DFT results

Within r2SCAN meta-GGA, a (211) slab of cubic Hf-Mn-Rh compound HfMn<sub>3</sub>Rh<sub>4</sub> in Im-3m is found to have an E<sub>vac</sub> − E<sub>F</sub> of 4.2 eV.

Within r2SCAN meta-GGA, a (001) slab of tetragonal Mn-Ni compound Mn<sub>4</sub>Ni in I4/m is found to have an E<sub>vac</sub> − E<sub>F</sub> of 3.7 eV.

a (112)-oriented ThMnCoSn₂ surface in P4/nmm was studied in r2SCAN meta-GGA, where its E<sub>vac</sub> − E<sub>F</sub> equals 4.0 eV.

Within r2SCAN meta-GGA, the (100) surface of YCoC2 in Amm2 (no spin) is found to have an E<sub>vac</sub> − E<sub>F</sub> of 2.3 eV.

Within r2SCAN meta-GGA, a (201) slab of tetragonal Hf-Pd-Ga compound HfPd<sub>6</sub>Ga in P4/mmm is found to have an E<sub>vac</sub> − E<sub>F</sub> of 4.6 eV.

A (110) slab of cubic Hf-Ta-Co compound HfTaCo<sub>2</sub> in Fm-3m was studied in r2SCAN meta-GGA, where its E<sub>vac</sub> − E<sub>F</sub> equals 4.2 eV.

A (0001) slab of rhombohedral Ac-Fe-Ni compound AcFeNi<sub>2</sub> in R-3m was studied in DFT (PBEsol), where its E<sub>vac</sub> − E<sub>F</sub> equals 2.2 eV.

A (111) slab of tetragonal manganese iron germanide (Mn<sub>2</sub>FeGe) in I-4m2 was studied in r2SCAN meta-GGA, where its E<sub>vac</sub> − E<sub>F</sub> equals 4.3 eV.

Within r²SCAN+U, a (010) slab of orthorhombic Mn<sub>5</sub>SiO<sub>12</sub> in Cmmm is found to have an E<sub>vac</sub> − E<sub>F</sub> of 7.6 eV.

The (101) surface of Mo3Mn in P4/mmm was studied in r2SCAN meta-GGA, where its E<sub>vac</sub> − E<sub>F</sub> equals 4.3 eV.

Within r2SCAN meta-GGA, the (201) surface of LaCo4Al in Cmmm is found to have an E<sub>vac</sub> − E<sub>F</sub> of 3.6 eV.

The (111) surface of ZnSn2Sb2 in C2/m was studied in r²SCAN+rVV10, where its E<sub>vac</sub> − E<sub>F</sub> equals 4.7 eV.

Within r2SCAN meta-GGA, a (100) slab of cubic Nb-Sn compound NbSn in P2<sub>1</sub>3 is found to have an E<sub>vac</sub> − E<sub>F</sub> of 4.1 eV.

The (111) surface of Ta2ReSi in P42/nbc was studied in r2SCAN meta-GGA, where its E<sub>vac</sub> − E<sub>F</sub> equals 4.4 eV.

A (110) slab of orthorhombic bismuth ruthenium oxide (BiRu<sub>2</sub>O<sub>7</sub>) in I2<sub>1</sub>2<sub>1</sub>2<sub>1</sub> was studied in r2SCAN meta-GGA, where its E<sub>vac</sub> − E<sub>F</sub> equals 6.3 eV.

Within r2SCAN meta-GGA, a (103) slab of orthorhombic Li<sub>2</sub>Hf<sub>2</sub>IrPtAlSn in I2<sub>1</sub>2<sub>1</sub>2<sub>1</sub> is found to have an E<sub>vac</sub> − E<sub>F</sub> of 3.3 eV.

A (01-12) slab of rhombohedral Pt-Ga-Al compound PtGaAl in R-3m was studied in r2SCAN meta-GGA, where its E<sub>vac</sub> − E<sub>F</sub> equals 4.2 eV.

Within r²SCAN+rVV10, a (0001) slab of 1T-cobalt ditelluride (spin-unpolarized) is found to have an E<sub>vac</sub> − E<sub>F</sub> of 5.1 eV.

Within r2SCAN meta-GGA, a (110) slab of tetragonal V-Pd-Au compound V<sub>5</sub>Pd<sub>2</sub>Au<sub>4</sub> in I4/mmm is found to have an E<sub>vac</sub> − E<sub>F</sub> of 4.5 eV.

Within r²SCAN+rVV10, a (231) slab of tetragonal Co-Pd compound Co<sub>4</sub>Pd in I4/m is found to have an E<sub>vac</sub> − E<sub>F</sub> of 4.6 eV.

Within r²SCAN+rVV10, a (001) slab of orthorhombic K-Hg-Pb-Sn compound K<sub>6</sub>Hg<sub>3</sub>PbSn<sub>2</sub> in Cmcm is found to have an E<sub>vac</sub> − E<sub>F</sub> of 1.4 eV.

Within r²SCAN+rVV10, a (11-20) slab of trigonal V-Mn-Co compound V<sub>2</sub>MnCo<sub>3</sub> in P-3m1 is found to have an E<sub>vac</sub> − E<sub>F</sub> of 4.7 eV.

A (10-14) slab of rhombohedral zirconium beryllium carbide (ZrBe<sub>4</sub>C<sub>3</sub>) in R-3m was studied in r2SCAN meta-GGA, where its E<sub>vac</sub> − E<sub>F</sub> equals 3.6 eV.

Within r2SCAN meta-GGA, a (110) slab of tetragonal strontium lanthanum nickel nitride (SrLa<sub>5</sub>Ni<sub>2</sub>N<sub>6</sub>) in P4/mmm is found to have an E<sub>vac</sub> − E<sub>F</sub> of 2.1 eV.

Within DFT (PBEsol), a (101) slab of orthorhombic iron nickel germanide (FeNi<sub>2</sub>Ge<sub>3</sub>) in Pnma is found to have an E<sub>vac</sub> − E<sub>F</sub> of 4.8 eV.

A (101) slab of orthorhombic zirconium manganese germanide (ZrMnGe) in Pnma was studied in r2SCAN meta-GGA, where its E<sub>vac</sub> − E<sub>F</sub> equals 3.6 eV.

Within r2SCAN meta-GGA, a (11-21) slab of CrSi2-type niobium digermanide is found to have an E<sub>vac</sub> − E<sub>F</sub> of 4.3 eV.

Within r2SCAN meta-GGA, the (001) surface of BaTi2Sb2 in I4/mmm is found to have an E<sub>vac</sub> − E<sub>F</sub> of 1.4 eV.

Within r2SCAN meta-GGA, a (10-17) slab of rhombohedral magnesium indium tin antimonide (MgIn<sub>2</sub>Sn<sub>2</sub>Sb<sub>2</sub>) in R-3m is found to have an E<sub>vac</sub> − E<sub>F</sub> of 4.8 eV.

Within r2SCAN meta-GGA, a (120) slab of tetragonal tantalum ruthenium silicide (Ta<sub>2</sub>RuSi) in P4<sub>2</sub>/n is found to have an E<sub>vac</sub> − E<sub>F</sub> of 4.4 eV.

Within r2SCAN meta-GGA, a (112) slab of orthorhombic manganese rhodium boride (MnRhB) in Pnma is found to have an E<sub>vac</sub> − E<sub>F</sub> of 4.6 eV.

The (331) surface of Fe3Ni in Fm-3m was studied in r2SCAN meta-GGA, where its E<sub>vac</sub> − E<sub>F</sub> equals 4.3 eV.